DFT results

a-InGaZnO4 cooled at a rate of 270 × 10¹² K/s, O atom (bonded to 1 In, 1 Ga and 1 Zn at 1.84 to 2.07 Å), pristine, quenched model 2
functional: r2SCAN meta-GGA
remark: such values missed their lab check; a learned potential made the glass
¹⁷O C_Q: 3.22 MHz
quadrupole asymmetry parameter η: 0.42